{"compound": "LaPtPb₂Si (lanthanum platinum lead silicide)", "space_group": "I4mm, #107", "method": "r²SCAN", "density [g/cm³]": 10.41, "mean distance to the nearest neighbour [Å]": 2.725, "lattice constant a [Å]": 4.787, "lattice constant c [Å]": 10.80, "mean distance from the Pb site to its 4 nearest neighbours [Å]": 2.862}